DFT results

[PBE0-D3(BJ)//ωB97X-D3(BJ)] protolytic elimination of H2 from SiHI2OCH3 + CH3OH to form SiI2(OCH3)2 in the gas phase: ΔH_rxn at 298 K = -97.6 kJ/mol